Calculated properties

Formula  Space group  Case  Theory  Result
LiAg3Ni2O6  C2/m  temperature: 600, bands: hse06, carriers: electrons, doping: 19  phonons at Γ and the response to a field (r²SCAN+U)  static dielectric constant εs (AMSET input) 15.1; effective polar optical phonon energy 40 meV
Li5TaO5(010) slab  C2/m  -  r2SCAN meta-GGA  surface formation energy 0.7 J m-2
Ba2CdTe3  Pnma  -  r²SCAN+rVV10  ΔEf -1.6 eV/atom
Ca3AlSb3  Pnma  -  r2SCAN meta-GGA  ΔEf -1.0 eV/atom